We ran ωB97X-D3(BJ) on gaseous RhH(Me-amd)(PH2)(CO) (Me-amd: N,N'-dimethylacetamidinate) and found that its μ is 3.68 D.
We ran r2SCAN on an O atom (neighbours Ga at 1.85 Å (which has 4 O), Ga at 2.02 Å (4 O), Ga at 2.06 Å (5 O), Ga at 2.13 Å (6 O)) in amorphous oxide of Ga and Zn in the atomic ratio 5:1 (defect-free, quenched sample 8) (remark: not checked against measurements; a learned potential made the glass) and found that its ΔEB(O 1s, initial state) with respect to the pristine-film O average is 0.58 eV.
We ran r2SCAN+rVV10 on a polar o-phase (Pca21) HfO2 (011) film with 8 layers of metal ions and vacuum on both sides (polar axis c, with 2 H2O taken up on each face per 37 Å² cell) (remark: this method missed its lab check; includes the effect of the field from its faces' net charge; the bare film is only metastable) and found that its E_ads per H2O on the clean slab (negative if exothermic) is -1.851 eV.
We ran HISS on an O-vacancy defect near the HfO2(100) (orthorhombic)/Al2O3 (amorphous) interface (0.1 Å into the orthorhombic HfO2 from interface 2, at a site bonded to 1 Al + 2 Hf) (remark: one site in one model; shallow levels aren't counted; includes a wider rearrangement of the stack) and found that its lowest-formation-energy charge state at the VBM of orthorhombic HfO2 is 2 e and its stable charge state with the Fermi level at the CBM of orthorhombic HfO2 is -2 e.
We ran r2SCAN on Ga on As's site next to Mg on Ga's site in zinc-blende GaAs (space group F-43m) (in its lowest form at each charge) (remark: one charge would lose its carrier to a band) and found that its (+3/0) defect level above the top of the valence band is -0.24 eV, its pressure derivative of the (+3/0) level position above the valence-band maximum is -24 meV/GPa and its pressure dependence of the (+3/0) level depth below EC, d(EC − ET)/dP is 134 meV/GPa.
We ran r2SCAN on HSE06 geometries on Al on Ti's site next to F on O's site in tetragonal SrTiO3 (space group I4/mcm) (charge +1, spin 1/2, on the O site with 4 Sr and 2 Ti at a mean 2.49 Å, about C1 symmetry, nucleus: O with 1 Al at 1.87 Å, 1 Ti at 2.18 Å and 3 Sr at 2.72 to 2.82 Å, with the most spin, mean of 2 alike) (remark: some of the distortion may be the host's own) and found that its nuclear quadrupole coupling constant of ¹⁷O is -6.75 MHz and its spin density integrated over the atom's Voronoi cell is 0.414 electrons.
We ran r2SCAN molecular dynamics on the recoil ejection of SiBr from the surface of Si(100)-(2×1) surface with all dimers doubly occupied by Br (one per dimer atom) (kick along the outward normal to the group SiBr as a whole, which has 3 Si-Si bonds to the surface and whose Si lies 2.10 Å below the highest atom, 1.18 nm² cell at 0 K, one trajectory after a recoil of 17.36 eV) and found that its atomic-sphere magnetic moment of the SiBr group at t = 77.09 fs is 0.22 Bohr magnetons, its atomic-sphere magnetic moment of the SiBr group at t = 90.5 fs is 0.23 Bohr magnetons and its atomic-sphere magnetic moment of the SiBr group at t = 103.54 fs is 0.27 Bohr magnetons.
When Al(CH3)Cl2* → Al(CH3)Cl* + Cl* on Al/Cu-terminated θ-CuAl2(101) is calculated with harmonic transition-state theory on optB88-vdW//rev-vdW-DF2 (remark: the same calculation in rev-vdW-DF2 missed its lab check on barriers), the log10 kf(200 °C) in s⁻¹ is 12.6, the log10 kf(300 °C) in s⁻¹ is 12.7, the log10 kf(400 °C) in s⁻¹ is 12.8, the log10 of the backward rate constant in site⁻¹ s⁻¹ at 300 °C and unit coverages is 12.8 and the log10 of the reactive sticking coefficient at 300 °C is 0.0.
When a near-interface O dangling-bond defect backed by a single Ge, for GeO2 on Ge(111) (5.3 Å into the amorphous GeO2 from interface 2) is calculated with TASK (remark: one site in one model; one charge is only metastable; the same calculation in HSE06 missed its lab check), the ε(0/-1) − E_VBM, Ge is -0.61 eV.
We ran B3LYP-D4/C-PCM on the second intermediate in Ge–O bond cleavage of Ge(OGeH3)2(OH)-OGeH3 (GeO2 cluster model) by H3PO4 in water (3 further explicit waters, etchant at 1 mol/L, associative path; at this point: adduct) and found that its d(Ge–O) for the bond to the leaving group is 1.990 Å.
When the reaction Ga(C2H5)* + F* + Zn(C2H5)2(g) → Ga(C2H5)2* + ZnF(C2H5)(g) at a top Ga atom (originally bonded to 5 F) on fivefold-coordinated site on GaF3(01-12) (2.01 nm² cell) is calculated with r2SCAN+rVV10 (remark: not checked against measurements; a state may be metastable), the reaction energy of the ligand's uptake is 0.99 eV.
When a substitutional Co impurity at the La site (Co_La) in A-type lanthanum(III) oxide (net spin 5 μB at charge +1 and 4 μB at charge 0) is calculated with r2SCAN (remark: this method missed its lab check), the (+1/0) defect level above the top of the valence band is 0.90 eV and the (+1/0) defect level below the bottom of the conduction band is 3.32 eV.